DFT results

r²SCAN+U gives F1 O3 V2 (Pc) a theoretical least direct gap of 0.52 eV.
r²SCAN+rVV10 gives Cs1 H1 Ni1 Se2 (P21/m) a volume of 26.2 Å³/atom.
r2SCAN predicts that Br2 I3 Mn2 Rb1 (C2) has an energy of formation of -1.17 eV/atom.
r2SCAN predicts that LaBiAl2O6 (Pc) has a density of 7.54 g/cm³, an energy above competing phases of 37 meV/atom and a cohesive energy of 5.97 eV/atom.
PBEsol gives Li1 Mn1 Na1 O2 (Amm2) an energy of formation of -1.45 eV/atom.
r2SCAN gives La2 Nb2 O9 Sr1 (R32) a density of 6.34 g/cm³, an energy above competing phases of 78 meV/atom and a cohesive energy of 6.76 eV/atom.
r²SCAN+rVV10 gives Mg2RuCuAs2 (P4/nmm) (no spin) an energy of formation of -0.44 eV/atom.
r²SCANh predicts that AgNbO3 (Pbcm) has an energy of formation of -2.10 eV/atom.
HSE06 predicts that Ba2SrV2O8 (R3m) has a theoretical band gap of 5.35 eV.
HSE06 predicts that Br2 H1 Tl1 V1 (Cmcm) has a theoretical least direct gap of 2.84 eV and a density of 5.39 g/cm³.
r2SCAN gives Zr2FeCo3Si4 (P-4m2) a net moment of 0.00 μB/atom.
r2SCAN gives 3R-AgRhO2 a shear modulus of 39 GPa and a Young's modulus of 110 GPa.
HSE06 predicts that Cd3 K1 Li1 O4 (Cm) has a theoretical band gap of 2.04 eV.
HSE06 gives KMgH3 (Pm-3m) a net moment of 0.00 μB/atom.
r²SCAN+rVV10 gives Ba1 Ga1 Hg1 (P63/mmc) an energy of formation of -0.52 eV/atom.
r²SCAN+U predicts that Mn2 Na1 O4 Sc1 (Cmmm) has an energy of formation of -2.57 eV/atom.